DFT results

We ran DFT-PBE on the neutral zirconium self-interstitial in Zr4WC5 [R-3m, #166] (supercell of 30 atoms) and found that its density of states within about 0.4 eV of the Fermi level is 0.282 states/eV per atom. We ran HSE06@PBE on the (11-20) InGaAlP3 surface [P3m1, #156] (t_film = 7.9 Å) and found that its calculated band gap is 2.02 eV. When InGa2PAs2 [I-4m2] is calculated with DFT-PBE (remark: doubtful: it includes the strain energy of another functional's geometry), the formation energy is -0.30 eV/atom. When a sheet of Mo2Te3S [Cm] (1 layer) is calculated with r2SCAN+rVV10, the mean distance to the nearest neighbour is 2.562 Å, the height between the outermost atoms is 3.732 Å, the lattice constant a is 3.441 Å and the lattice constant b is 5.947 Å. We ran r2SCAN+rVV10 on the (110) surface of SnSe2 (tin(IV) selenide) [I-42d, #122] (t_film = 8.2 Å) and found that its electron affinity is 4.76 eV. In the lab, SnSe2 (P-3m1) shows an electron affinity of 5.18 eV (n-type). We ran MACE-MPA-0+D3(BJ) (machine-learned potential) on Zn substituting for Al (site 2 of 2) in GaAlO3 [R3] (1 in 8) and found that its substitution energy is 4.91 eV. We ran PBE+D3(BJ) on LaYC2I2 [Cm] and found that its volume is 25.7 Å³/atom. When HfZrO4 (HZO) [Pban, #50] is calculated with MACE-MPA-0 (machine-learned potential), the volume is 11.5 Å³/atom. We ran DFT-PBEsol on the (010) orthorhombic palladium monosilicide surface (t_film = 5.2 Å) and found that its work function is 4.64 eV. We ran DFT-PBE on a neutral tungsten-site vacancy in ZrW2 [Fd-3m, #227] (supercell of 24 atoms) and found that its density of states within about 0.4 eV of the Fermi level is 0.763 states/eV per atom. We ran PBE+D3(BJ) on a nanosheet of In6Se5S [Cm, #8] (2 layers thick) and found that its hole mass (harmonic mean over directions) is 2.608 m_e. We ran DFT-PBEsol on the (010) Fe3CoPtNi surface [Amm2, #38] (t_film = 7.4 Å) and found that its net magnetic moment is 1.87 μB/atom. We ran DFT-PBEsol on a film, in (010) orientation, of TiSi (titanium monosilicide) (thickness ≈ 8 Å, Ta substituted for the outermost Ti) and found that its density of states within about 0.2 eV of the Fermi level is 0.700 states/eV per atom. We ran DFT-PBEsol on the (11-20) ferroelectric lithium tantalate surface (t_film = 10.3 Å) and found that its surface energy is 1.34 J/m2. When neutral antisite gallium on the sulfur sublattice in In3GaSe3S [P3m1, #156] (supercell of 32 atoms) is calculated with DFT-r2SCAN (remark: doubtful: the moment doesn't fit the electron count, so bands are partly filled on this k-mesh), the net spin moment of the cell is 0.778 μB and the largest spin moment on one atom is 0.145 μB. We ran DFT-r2SCAN on a neutral hydrogen interstitial in ZrSi2-type hafnium digermanide (supercell of 30 atoms) and found that its density of states within about 0.4 eV of the Fermi level is 0.289 states/eV per atom.